DFT results

1. niobium tantalum carbide NbTaC [P3m1]: SevenNet-l3i5 (machine-learned potential) incompressibility 235 GPa
2. chromium molybdenum nitride CrMoN2 [Pmm2]: MACE-MPA-0 (machine-learned potential) Hill shear modulus 164.0 GPa, isotropic Young's modulus in the Voigt–Reuss–Hill (VRH) scheme 424.9 GPa, VRH Poisson's ratio 0.295, polycrystalline longitudinal sound velocity 8.386 km s⁻¹, S-wave velocity of the polycrystalline material 4.519 km s⁻¹, Debye temperature from elastic wave velocities 719.5 K
3. calcium zirconium tin oxide Ca3ZrSn2O9 [Cmmm]: HSE06@PBE calculated minimum direct energy gap 4.377 eV
4. platinum nickel silicide PtNiSi2 [Pmc21], +4.5% [100]/[010] shear strain: PBEsol average nearest-neighbor distance 2.310 angstrom, d_min(Si–first shell) 2.280 angstrom, distance from silicon to the furthest atom in its first coordination sphere 2.811 angstrom
5. indium gold oxide InAuO [P4/mmm]: PBEsol near-Fermi-level density of states (DOS, window half-width ≈ 0.2 eV) 0.326 states/eV per atom, average electron speed at the Fermi level 6.365 10⁵ m/s
6. B2 ScRu [Pm-3m], +3% uniaxial strain along [110], other dimensions held: PBE (remark: without LO-TO splitting) top zone-centre optical mode 203 1/cm
7. Hg2PCl [P3m1]: PET-OMat-S (machine-learned potential) cell volume per atom 30.0 A^3/atom
8. NaCl-type yttrium monoarsenide, at the lattice parameters of ErAs: PBEsol near-Fermi-level density of states (DOS, window half-width ≈ 0.2 eV) 0.118 states/eV per atom
9. aluminum(III) oxide [R-3], biaxially strained by -0.8% in the (0001) plane: PBE0@PBE calculated minimum direct energy gap 8.518 eV [observed: unstrained Al2O3 (hR10, R-3c): band gap 8.7 eV (ceramic, >99% purity)]
10. manganese ruthenium cobalt germanide Mn2RuCoGe2 [P-6m2]: AM05 near-Fermi-level density of states (DOS, window half-width ≈ 0.2 eV) 0.719 states/eV per atom, spin polarisation in the vicinity of the Fermi level 1.79 %, maximum site-projected spin moment 2.544 Bohr magnetons
11. Ga4AlP2As3 [I-4m2]: r²SCAN direction-averaged hole mass mh (harmonic mean) 0.195 m_e
12. InGaPAs [R3m], +1% biaxial strain parallel to (0001), zero out-of-plane strain: PET-OMat-S (machine-learned potential) (remark: without LO-TO splitting) top zone-centre optical mode 320 1/cm
13. TiReS3Se [P3m1], at a pressure of 1.5 GPa: PBE+D3(BJ) lattice parameter a 3.272 angstrom, unit cell dimension c 11.56 angstrom, mass per unit volume 6.338 g cm⁻³, average nearest-neighbor distance 2.415 angstrom, d_min(S–first shell) 2.388 angstrom, distance from sulfur to the furthest atom in its first coordination sphere 2.395 angstrom
14. Be3HgS2Te2 [R3m]: MACE-MPA-0 (machine-learned potential) Hill shear modulus 25.69 GPa, isotropic Young's modulus in the Voigt–Reuss–Hill (VRH) scheme 66.66 GPa, C11 86.06 GPa, C12 39.37 GPa, C13 30.73 GPa, C33 123.2 GPa
15. HfZrS2Se2 [Pm], +1.6% [010] uniaxial strain: PET-OMat-S+D3(BJ) (machine-learned potential) cell volume per atom 23.2 A^3/atom
16. dibismuth triselenide, nanosheet: PBE+D3(BJ) ionization potential 5.95 eV